Computed values

| Crystal | System | Theory | Result |
|---|---|---|---|
| the intermediate in the aqueous cleavage of the Si-N bond of Si(OH)3-NHSiH3 (a cluster model of silicon nitride) by H3PO4 with H3O⁺ | 3 further explicit waters, etchant at 1 mol/L, its parts already together, associative path; at this point: adduct | B3LYP-D4/C-PCM | Si-N distance (bond to the leaving group) 1.988 Å |
| the first intermediate in the aqueous cleavage of the Si-N bond of Si(NH2)2(OH)-NHSiH3 (a cluster model of silicon nitride) by HF2⁻ with NH4⁺ | 3 further explicit waters, etchant at 1 mol/L, its parts already together, associative path; at this point: adduct | B3LYP-D4/C-PCM | Si-N distance (bond to the leaving group) 1.737 Å; Si-F distance (new bond) 1.720 Å; angle between the new bond and the bond to the leaving group 90 degrees |